Computed values

We ran transition-state theory on ωB97M-V//r2SCAN+rVV10 on the ligand transfer O* + POCl3 → O-POCl2* + Cl*, which hands Cl to a top Si atom (originally bonded to 4 O) on amorphous SiO2 bearing 1.4 free OH groups per nm² (in-plane supercell area: 1.45 nm2) (remark: not checked against measurements; a lower path may exist; one patch of a glass that a learned potential made; the site is in a strained three-membered ring; the surface is metastable, as it has a lower form) and found that its log10(rate/s⁻¹) per free site, from the gas at 1 Torr and 150 °C is -18.8, its log10(rate/s⁻¹) per free site, from the gas at 1 Torr and 250 °C is -15.2, its log10(rate/s⁻¹) per free site, from the gas at 1 Torr and 350 °C is -12.7, its lg(k/s⁻¹) at 150 °C, reactant already adsorbed is -16.6, its lg(k/s⁻¹) at 250 °C, reactant already adsorbed is -11.2 and its lg(k/s⁻¹) at 350 °C, reactant already adsorbed is -7.5.